First-principles data

Ra8Bi10O27 [R-3] | r2SCAN | V/N 17.1 Å³/atom
N3ScY2 [P-3m1] | r2SCAN | Debye average elastic wave velocity (vm) 5.50 km/s | maximum sound velocity over all directions 8.32 km/s | min. single-crystal sound speed (all directions) 4.76 km/s | Zac (polycrystalline) 44.1 MRayl | Cahill's glass limit of the phonon thermal conductivity at room temperature 1.35 W/m·K
Ti3Mo2Si3 [Amm2], no spin | r2SCAN | ΔHf -0.62 eV per atom
CaGe [Cmcm] | r2SCAN, from the optical spectrum | ωp,intra 2.96 eV
BCDy2 [C2/m] | r2SCAN | volumetric mass density 7.65 g/cm3 | decomposition energy (negative if stable) 5 meV/atom | total density of states (TDOS) at EF 0.39 per eV per atom
As2Rb2Sn [Ibam] | r2SCAN+rVV10 | net magnetic moment μ 0.00 μB/atom
Ga2TiO5 [Cmcm] | r2SCAN | V/N 11.1 Å³/atom
AlIn3Sb4 [P-43m] | r2SCAN, with independent particles | film extinction coefficient at 193 nm 2.27 | n_film(193 nm) 0.68
CuPt2S4 [P2/m] | Boltzmann equation in r2SCAN | fraction of the phonon thermal conductivity carried by interband tunneling at room temperature (r2SCAN BTE) 1.51 % | max/min LTC anisotropy at room temperature (DFT-r2SCAN + BTE) 1.46 | smallest eigenvalue of the κL tensor at room temperature (r2SCAN-BTE) 8.04 W/m·K | r2SCAN Boltzmann-equation mean phonon linewidth relative to frequency at room temperature 1.12 %
Ca3Fe2O12Re2 [P1] | r2SCAN | Λ50 at room temperature (phonon BTE, r2SCAN) 26.2 nm | 4-phonon to total scattering rate ratio for heat-carrying modes (phonon BTE, r2SCAN, 300 K) 4.9 %
HfRhZn [Cmcm] | r2SCAN+rVV10 | volumetric mass density 11.78 g/cm3 | decomposition energy (negative if stable) -28 meV/atom | atomisation energy per atom 5.47 eV per atom | total density of states (TDOS) at EF 0.42 per eV per atom
Cs3Cr2Br9 [P63/mmc] | r2SCAN | ΔHf -1.57 eV per atom
InIrY4 (110) surface [F-43m] | r2SCAN | specific surface energy 1.20 J m-2
2H beta-GaSe (0001) surface | r2SCAN+rVV10 | specific surface energy 0.13 J m-2
AgCdGaTe3 [Cc], temperature: 300 | HSE06 | lattice part of the thermal conductivity parallel to c at room temperature (Boltzmann transport theory, HSE06 hybrid DFT) 2.08 W/m·K | HSE06 isotope effect P = κ_pure/κ_nat − 1 on the lattice thermal conductivity at room temperature 0.39 %
LiLa2TaO6 [P21/c], (011) surface | r2SCAN | specific surface energy 0.91 J m-2
Ag2HgSiTe4 (001) surface [I-42m] | r2SCAN+rVV10 | specific surface energy 0.34 J m-2
O9Ta3Y [P21/m], temperature: 300 | Boltzmann equation in the hybrid HSE06 | average lattice thermal conductivity at room temperature from the Boltzmann transport equation (HSE06) 5.26 W/m·K | lowest principal lattice thermal conductivity (LTC) at room temperature from an HSE06 phonon BTE calculation 3.97 W/m·K | highest-to-lowest directional ratio of lattice thermal conductivity κl at room temperature obtained by solving the BTE with HSE06 1.87 | mode-averaged relative phonon linewidth ⟨Γ/ω⟩ (HSE06 + BTE, 300 K) 2.43 % | κC/(κP + κC) at room temperature (phonon BTE, HSE06) 11.77 %
Ga2GeSe [P-4m2] | G0W0@r2SCAN (with r2SCAN's spin-orbit coupling added) | smallest direct bandgap in single-shot GW (G₀W₀) with spin–orbit effects 0.89 eV | calculated offset of the smallest direct gap above the band gap in G0W0 with SOC 0.00 eV
Cu7Ge3 (11-2) surface [C2/m] | r2SCAN | specific surface energy 0.84 J m-2
Pd5Te [C2/m] | r2SCAN+rVV10 | current spin polarization (I_maj − I_min)/(I_maj + I_min) 0.00 % | RMS Fermi velocity vF,rms 3.79 10⁵ m/s | smallest unscreened plasma frequency for any polarisation direction 2.94 eV | ρ × λ 16.5 10⁻¹⁶ Ω m² | (ρλ)_min (best transport axis) 13.5 10⁻¹⁶ Ω m² | highest ρλ among the transport axes 22.2 10⁻¹⁶ Ω m²
BrS4Y5 [I4/m] | linear response in r2SCAN | electron-phonon coupling constant 0.88
Mg3NiO4 [R-3m] | HSE06 | calculated Eg 5.17 eV
Mg2Ni2Sn [Immm] | r2SCAN | V/N 16.5 Å³/atom